When Ag in place of one Si atom 5.4 Å below the Sc-terminated ScSi(010) surface (axes c < a < b) is calculated with rev-vdW-DF2, the signed vertical distance of Ag above the clean slab's top atoms is -5.31 Å, the Δr(Ag) relative to the lattice site is 0.07 Å, the closest silver–silicon contact distance is 2.51 Å, the closest silver–scandium contact distance is 2.78 Å, the Bader charge on Ag is -1.43 e and the Δr_max (host atoms) is 0.10 Å.